Calculated properties

Crystal; Symmetry; Case; Functional; Remark; A(¹¹⁹Sn) principal value (smallest in magnitude) [MHz]; Intermediate-magnitude principal component of the tin-119 hyperfine interaction [MHz]; Principal ¹¹⁹Sn hyperfine coupling constant of largest magnitude [MHz]
rutile SnO2; P42/mnm; Y on Sn's site, charge 0, spin 1/2, about Cs symmetry, nucleus: Sn with 6 O at 1.99 to 2.14 Å, 2.14 Å from the atom with the most spin; DFT-HSE06; the isotropic part lacks core polarization; 112; 117; 128